With DFT-r2SCAN, we obtain for Ga2BAs2Sb [Imm2] a me* of 0.18 mₑ. With DFT-r2SCAN, we obtain for Cs4Cd2SnSi [Amm2] a me* of 0.45 mₑ. Calculations on Al2SnTe [I-42d] with DFT-HSE06 (remark: doubtful) yield a me* of 0.18 mₑ. Calculations on disodium tetrachloromercurate [Cmmm] with DFT (LDA) yield a me* of 0.43 mₑ. Calculations on GeBi2STe3 [R3m] with DFT-r2SCAN yield a me* of 1.07 mₑ. Calculations on Zn4GeSe5 [I4] with vdW-DF2 yield a me* of 0.29 mₑ. With DFT-r2SCAN, we obtain for HfTiSe4 [Pmn21] (remark: doubtful) a me* of 0.61 mₑ. With DFT-r2SCAN, we obtain for NaAlAsH [P63mc] a me* of 0.34 mₑ. With DFT-r2SCAN, we obtain for FrK2F3 [P-3m1] a me* of 0.41 mₑ. With DFT-r2SCAN, we obtain for Pb5S4Se [C2/m] (remark: doubtful) a me* of 0.17 mₑ. With DFT-r2SCAN, we obtain for Li2BeSi [F-43m] a me* of 0.41 mₑ. Calculations on CdHgBe2Te4 [P3m1] with TASK yield a me* of 0.16 mₑ.